Q: What does PBE0-D3(BJ)/SMD//B3LYP-D4 give for the aqueous cleavage of the Si-N bond of Si(NH2)2F-NHSiH3 (a cluster model of silicon nitride) by HF2⁻ (3 further explicit waters, etchant at 1 mol/L, associative path) (remark: this method missed its lab check; probably overstates the barrier, as another protonated group would leave first; another path, with a much lower barrier, may be taken instead; ωB97M-V's Si-N barriers are far below those from measured etch rates)?
A: The activation free energy at 25 °C (largest rise from the reactants or any earlier minimum) is 59.3 kJ/mol and the log10 k (Eyring, per bond, k in s⁻¹, 25 °C, 1 M etchant) is 2.4.

Q: What does ωB97M-V/SMD//B3LYP-D4 give for the aqueous cleavage of the Si-O bond of SiF3-OSiH3 (a cluster model of SiO2) by water (3 further explicit waters, in pure water, associative path) (remark: this method missed its lab check)?
A: The activation free energy at 25 °C (largest rise from the reactants or any earlier minimum) is 28.0 kJ/mol and the log10 of the reaction rate per bond in 1/s from the Eyring equation for pure water at 25 °C is 7.9.

Q: What does LC-ωPBE-D3(BJ)/SMD//B3LYP-D4 give for the aqueous oxidation of the Ge-Si bond of Ge(SiH3)(OH)2-SiH3 (a cluster model of SiGe) by H2O2 (no further explicit waters, etchant at 1 mol/L, one-step oxidation) (remark: this method missed its lab check; B3LYP-D4 and ωB97M-V disagree, so the saddle may be misplaced; a lower path may exist; ωB97M-V's barriers for Ge and SiGe are far above those from measured etch rates)?
A: The activation free energy at 25 °C (largest rise from the reactants or any earlier minimum) is 188.1 kJ/mol and the log10 k (Eyring, per bond, k in s⁻¹, 25 °C, 1 M etchant) is -20.2.

Task: estimate the ωB97M-V/C-PCM//B3LYP-D4 result for Ge–O bond scission in aqueous Ge(OH)3-OGe(OH)3, a molecular model of GeO2, by H2O with the aid of NH3 (3 further explicit waters, etchant at 1 mol/L, associative path) (remark: this method missed its lab check).
Answer: activation free energy at 25 °C (largest rise from the reactants or any earlier minimum) 35.1 kJ/mol and log10 k (Eyring, per bond, k in s⁻¹, 25 °C, 1 M etchant) 6.6

Q: What does LC-ωPBE-D3(BJ)/SMD//B3LYP-D4 give for the aqueous cleavage of the Si-O bond of SiH2(SiH3)-OH (a cluster model of silicon) by HF with H3O⁺ (3 further explicit waters, etchant at 1 mol/L, its parts already together, associative path) (remark: this method missed its lab check)?
A: The activation free energy at 25 °C (largest rise from the reactants or any earlier minimum) is 45.9 kJ/mol and the log10(k_Eyring/s⁻¹) per bond at 25 °C with 1 mol/L pre-associated etchant is 4.8.

Task: estimate the ωB97M-V/C-PCM//B3LYP-D4 result for the aqueous cleavage of the Si-O bond of SiF3-OB(OH)3⁻ (a cluster model of borosilicate glass) by water (3 further explicit waters, in pure water, associative path) (remark: this method missed its lab check; rough, as its top isn't a saddle).
Answer: activation free energy at 25 °C (largest rise from the reactants or any earlier minimum) 26.8 kJ/mol and log10 of the reaction rate per bond in 1/s from the Eyring equation for pure water at 25 °C 8.1

Q: What does r²SCAN-D4/SMD//B3LYP-D4 give for aqueous Si-F hydrolysis on post-halogen-etch Si (Si(SiH3)3-F cluster) with H3O⁺ as the acid (3 further explicit waters, etchant at 1 mol/L, direct path with no adduct) (remark: this method missed its lab check; a structure keeps a stray imaginary mode; rough, as its top isn't a saddle; probably too high, as the hydronium must stay beside the bond)?
A: The activation free energy at 25 °C (largest rise from the reactants or any earlier minimum) is 91.5 kJ/mol and the log10 k (Eyring, per bond, k in s⁻¹, 25 °C, 1 M etchant) is -3.2.

Task: estimate the r²SCAN-D4/SMD//B3LYP-D4 result for the cleavage of the Ge–Si bond by aqueous HF2⁻ in the Ge(SiH3)3-SiH3 cluster model of SiGe (3 further explicit waters, etchant at 1 mol/L, direct path with no adduct) (remark: this method missed its lab check; ωB97M-V's barriers for Ge and SiGe are far above those from measured etch rates).
Answer: activation free energy at 25 °C (largest rise from the reactants or any earlier minimum) 177.1 kJ/mol and log10 k (Eyring, per bond, k in s⁻¹, 25 °C, 1 M etchant) -18.2

Task: estimate the LC-ωPBE-D3(BJ)/SMD//B3LYP-D4 result for the aqueous cleavage of the Si-O bond of Si(CH3)3-OSiH3 (a cluster model of a low-k organosilicate) by water (helped by F⁻) (3 further explicit waters, etchant at 1 mol/L, direct path with no adduct) (remark: this method missed its lab check).
Answer: activation free energy at 25 °C (largest rise from the reactants or any earlier minimum) 119.4 kJ/mol and log10 k (Eyring, per bond, k in s⁻¹, 25 °C, 1 M etchant) -8.1

Q: What does ωB97M-V/SMD//B3LYP-D4 give for the water-induced splitting of the Si–N linkage of Si(OH)3-NHSiF3 (a molecular model of silicon nitride) in aqueous media (3 further explicit waters, in pure water, associative path) (remark: this method missed its lab check; ωB97M-V's Si-N barriers are far below those from measured etch rates)?
A: The activation free energy at 25 °C (largest rise from the reactants or any earlier minimum) is 86.7 kJ/mol and the log10 of the reaction rate per bond in 1/s from the Eyring equation for pure water at 25 °C is -2.4.

Q: What does PBE0-D3(BJ)/SMD//B3LYP-D4 give for the aqueous cleavage of the Sn-O bond of Sn(OH)3-OGa(OH)2(H2O) (a cluster model of an oxide of In, Ga, Zn or Sn, such as IGZO or ITO) by HCl (3 further explicit waters, etchant at 1 mol/L, its parts already together, an alternative to the lowest path found, a path on which the metal first binds the new group) (remark: this method missed its lab check; the metal has fewer neighbors than in many solids, so may react far more easily than its film; the metal may hold too few waters; ωB97M-V's barriers on metals are below measured ones; forms with a further bridge, which can be much lower, were left out)?
A: The activation free energy at 25 °C (largest rise from the reactants or any earlier minimum) is 43.5 kJ/mol.

Task: estimate the r²SCAN-D4/SMD//B3LYP-D4 result for Si–Cl bond cleavage in SiCl2(OH)-Cl via acid hydrolysis with H3O⁺ in water (3 further explicit waters, etchant at 1 mol/L, associative path) (remark: this method missed its lab check; probably too high, as the hydronium must stay beside the bond).
Answer: activation free energy at 25 °C (largest rise from the reactants or any earlier minimum) 70.4 kJ/mol and log10 k (Eyring, per bond, k in s⁻¹, 25 °C, 1 M etchant) 0.5

Q: What does ωB97M-V/SMD//B3LYP-D4 give for the aqueous cleavage of the Ge-F bond of [GeF5-F]²⁻ by water (helped by HF) (3 further explicit waters, etchant at 1 mol/L, dissociative path) (remark: this method missed its lab check; continuum solvation is poor at so high a charge)?
A: The activation free energy at 25 °C (largest rise from the reactants or any earlier minimum) is 82.6 kJ/mol, the log10 k (Eyring, per bond, k in s⁻¹, 25 °C, 1 M etchant) is -1.7 and the log_10 of the per-bond second-order Eyring rate constant (M⁻¹ s⁻¹) at 25 °C in the dilute limit is -1.7.

Task: estimate the ωB97M-V/SMD//B3LYP-D4 result for HF2⁻-induced rupture of the Ge–Cl bond of Ge(OH)3-Cl in aqueous media (3 further explicit waters, etchant at 1 mol/L, associative path) (remark: this method missed its lab check).
Answer: activation free energy at 25 °C (largest rise from the reactants or any earlier minimum) 15.5 kJ/mol and log10 k (Eyring, per bond, k in s⁻¹, 25 °C, 1 M etchant) 10.1

Q: What does r²SCAN-D4/SMD//B3LYP-D4 give for the aqueous cleavage of the Si-N bond of Si(OH)2-NH in the ring Si(OH)2NH(SiH2NH) (a cluster model of silicon nitride) by HF with H3O⁺ (3 further explicit waters, etchant at 1 mol/L, its parts already together, associative path) (remark: this method missed its lab check; ωB97M-V's Si-N barriers are far below those from measured etch rates)?
A: The activation free energy at 25 °C (largest rise from the reactants or any earlier minimum, on or off the pathway) is 9.3 kJ/mol and the log10(k_Eyring/s⁻¹) per bond at 25 °C with 1 mol/L pre-associated etchant is 11.2.

Task: estimate the ωB97M-V/C-PCM//B3LYP-D4 result for Si–O bond cleavage in SiF3-OSi(OH)F2 (a cluster model of SiO2) by HF together with H3O⁺ in aqueous solution (3 further explicit waters, etchant at 1 mol/L, its parts already together, associative path) (remark: this method missed its lab check).
Answer: activation free energy at 25 °C (largest rise from the reactants or any earlier minimum) 57.7 kJ/mol and log10(k_Eyring/s⁻¹) per bond at 25 °C with 1 mol/L pre-associated etchant 2.7

Task: estimate the ωB97M-V/SMD//B3LYP-D4 result for the SiF3-NHSiH3 + H2SO4 reaction in water (Si–N bond breaking, silicon nitride cluster model) (3 further explicit waters, etchant at 1 mol/L, its parts already together, associative path) (remark: this method missed its lab check; rough, as its top isn't a saddle; ωB97M-V's Si-N barriers are far below those from measured etch rates).
Answer: activation free energy at 25 °C (largest rise from the reactants or any earlier minimum, on or off the pathway) 46.9 kJ/mol and log10(k_Eyring/s⁻¹) per bond at 25 °C with 1 mol/L pre-associated etchant 4.6

Task: estimate the LC-ωPBE-D3(BJ)/SMD//B3LYP-D4 result for the aqueous oxidation of the Ge-H bond of Ge(SiH3)2(OH)-H (a cluster model of SiGe) by H2O2 (3 further explicit waters, etchant at 1 mol/L, one-step oxidation) (remark: this method missed its lab check; B3LYP-D4 and ωB97M-V disagree, so the saddle may be misplaced; ωB97M-V's barriers for Ge and SiGe are far above those from measured etch rates).
Answer: activation free energy at 25 °C (largest rise from the reactants or any earlier minimum) 178.2 kJ/mol and log10 k (Eyring, per bond, k in s⁻¹, 25 °C, 1 M etchant) -18.4

Q: What does ωB97M-V/SMD//B3LYP-D4 give for the aqueous cleavage of the Si-C bond of Si(OSiH3)2(OH)-CH3 (a cluster model of a low-k organosilicate) by OH⁻ (3 further explicit waters, etchant at 1 mol/L, associative path) (remark: this method missed its lab check)?
A: The activation free energy at 25 °C (largest rise from the reactants or any earlier minimum) is 139.9 kJ/mol, the log10 k (Eyring, per bond, k in s⁻¹, 25 °C, 1 M etchant) is -11.7 and the log_10 of the per-bond second-order Eyring rate constant (M⁻¹ s⁻¹) at 25 °C in the dilute limit is -9.8.

Task: estimate the r²SCAN-D4/SMD//B3LYP-D4 result for the aqueous cleavage of the Si-N bond of Si(OH)3-NHSiH3 (a cluster model of silicon nitride) by F⁻ (no further explicit waters, etchant at 1 mol/L, an alternative to the lowest path found, associative path) (remark: this method missed its lab check; with so few waters the separated reactants lie too high, so the etchant seems too reactive; ωB97M-V's Si-N barriers are far below those from measured etch rates).
Answer: activation free energy at 25 °C (largest rise from the reactants or any earlier minimum) 101.9 kJ/mol

Task: estimate the PBE0-D3(BJ)/SMD//B3LYP-D4 result for Si–O bond scission in aqueous Si(OSiH3)2F-OSiH3, a molecular model of SiO2, by H2O with the aid of H2SO4 (3 further explicit waters, etchant at 1 mol/L, its parts already together, associative path) (remark: this method missed its lab check).
Answer: activation free energy at 25 °C (largest rise from the reactants or any earlier minimum) 74.4 kJ/mol and log10(k_Eyring/s⁻¹) per bond at 25 °C with 1 mol/L pre-associated etchant -0.2

Task: estimate the ωB97M-V/C-PCM//B3LYP-D4 result for the aqueous cleavage of the Si-N bond of SiH-NH at a corner of the cage Si4(NH)6, whose other corners bear H (a cluster model of silicon nitride) by water (3 further explicit waters, in pure water, a second alternative to the lowest path found, associative path) (remark: this method missed its lab check; ωB97M-V's Si-N barriers are far below those from measured etch rates).
Answer: activation free energy at 25 °C (largest rise from the reactants or any earlier minimum) 85.8 kJ/mol

Q: What does PBE0-D3(BJ)/SMD//B3LYP-D4 give for the aqueous cleavage of the Ge-F bond of [GeF5-F]²⁻ by acid hydrolysis with H3O⁺ (3 further explicit waters, etchant at 1 mol/L, dissociative path) (remark: this method missed its lab check)?
A: The activation free energy at 25 °C (largest rise from the reactants or any earlier minimum) is 59.8 kJ/mol and the log10 k (Eyring, per bond, k in s⁻¹, 25 °C, 1 M etchant) is 2.3.

Task: estimate the ωB97M-V/C-PCM//B3LYP-D4 result for the aqueous cleavage of the Ga-P bond of Ga(OH)2(H2O)-PH2 (a cluster model of GaP) by HCl (3 further explicit waters, etchant at 1 mol/L, its parts already together, a path on which the metal first binds the new group) (remark: this method missed its lab check; the metal has fewer neighbors than in many solids, so may react far more easily than its film; the metal may hold too few waters; ωB97M-V's barriers on metals are below measured ones).
Answer: activation free energy at 25 °C (largest rise from the reactants or any earlier minimum) 72.7 kJ/mol and log10(k_Eyring/s⁻¹) per bond at 25 °C with 1 mol/L pre-associated etchant 0.1

Task: estimate the ωB97M-V/SMD//B3LYP-D4 result for the water-induced splitting of the Si–N linkage of SiF3-N(SiH3)2 (a molecular model of silicon nitride) in aqueous media (3 further explicit waters, in pure water, an alternative to the lowest path found, associative path) (remark: this method missed its lab check; ωB97M-V's Si-N barriers are far below those from measured etch rates).
Answer: activation free energy at 25 °C (largest rise from the reactants or any earlier minimum) 31.1 kJ/mol

Task: estimate the r²SCAN-D4/SMD//B3LYP-D4 result for Si–O bond scission by water in the low-k SiOCH cluster model Si(CH3)2(OH)–OSi(OH)3 under aqueous conditions (3 further explicit waters, in pure water, a second alternative to the lowest path found, associative path) (remark: this method missed its lab check).
Answer: activation free energy at 25 °C (largest rise from the reactants or any earlier minimum) 138.4 kJ/mol

Task: estimate the r²SCAN-D4/SMD//B3LYP-D4 result for the HF-aided reaction of Si(OH)3-NHSiH3 (SiN cluster model) with liquid water to break the Si-N bond (3 further explicit waters, etchant at 1 mol/L, associative path) (remark: this method missed its lab check; ωB97M-V's Si-N barriers are far below those from measured etch rates).
Answer: activation free energy at 25 °C (largest rise from the reactants or any earlier minimum, on or off the pathway) 54.2 kJ/mol and log10 k (Eyring, per bond, k in s⁻¹, 25 °C, 1 M etchant) 3.3

Task: estimate the ωB97M-V/C-PCM//B3LYP-D4 result for the aqueous cleavage of the Si-O bond of Si(OH)3-OSiH3 (a cluster model of SiO2) by HCl (3 further explicit waters, etchant at 1 mol/L, its parts already together, an alternative to the lowest path found, direct path with no adduct) (remark: this method missed its lab check).
Answer: activation free energy at 25 °C (largest rise from the reactants or any earlier minimum) 88.1 kJ/mol

Task: estimate the PBE0-D3(BJ)/SMD//B3LYP-D4 result for the aqueous cleavage of the Si-H bond of SiH(SiH3)2-H (a cluster model of silicon) by F⁻ (3 further explicit waters, etchant at 1 mol/L, associative path) (remark: this method missed its lab check).
Answer: activation free energy at 25 °C (largest rise from the reactants or any earlier minimum) 110.9 kJ/mol and log10 k (Eyring, per bond, k in s⁻¹, 25 °C, 1 M etchant) -6.6

Q: What does LC-ωPBE-D3(BJ)/SMD//B3LYP-D4 give for the cleavage of the Si–Ge bond by aqueous OH⁻ in the SiH(GeH3)(OH)-GeH3 cluster model of SiGe (3 further explicit waters, etchant at 1 mol/L, associative path) (remark: this method missed its lab check; ωB97M-V's barriers for Ge and SiGe are far above those from measured etch rates)?
A: The activation free energy at 25 °C (largest rise from the reactants or any earlier minimum) is 55.3 kJ/mol and the log10 k (Eyring, per bond, k in s⁻¹, 25 °C, 1 M etchant) is 3.1.

Q: What does r²SCAN-D4/SMD//B3LYP-D4 give for the aqueous-phase oxidation of GeH(GeH3)2-SiH3 (a model cluster for SiGe) with H2O2 at the Ge-Si bond (3 further explicit waters, etchant at 1 mol/L, multistep oxidation) (remark: this method missed its lab check; ωB97M-V's barriers for Ge and SiGe are far above those from measured etch rates)?
A: The activation free energy at 25 °C (largest rise from the reactants or any earlier minimum) is 86.7 kJ/mol and the log10 k (Eyring, per bond, k in s⁻¹, 25 °C, 1 M etchant) is -2.4.

Q: What does DLPNO-CCSD(T)/CBS//B3LYP-D4 plus ωB97M-V/SMD solvation give for the aqueous cleavage of the Si-N bond of Si(NH2)F2-NHSiH3 (a cluster model of silicon nitride) by acid hydrolysis with H3O⁺ (3 further explicit waters, etchant at 1 mol/L, an alternative to the lowest path found, associative path) (remark: this method missed its lab check; ωB97M-V's Si-N barriers are far below those from measured etch rates)?
A: The activation free energy at 25 °C (largest rise from the reactants or any earlier minimum) is 46.1 kJ/mol.